Crystal, Symmetry, Method, Remark, Mixing energy relative to ZrMnRhGe and HfMnRhGe in the F-43m structure [meV per atom]
Rh₄Mn₄ZrHf₃Ge₄, No. 215, DFT-HSE06, -, -0.308
Rh₄Mn₄Zr₃HfGe₄, No. 215, SOGGA11, doubtful: it includes the strain energy of another functional's geometry, -0.516
Rh₂Mn₂ZrHfGe₂, No. 115, DFT-HSE06, -, -0.406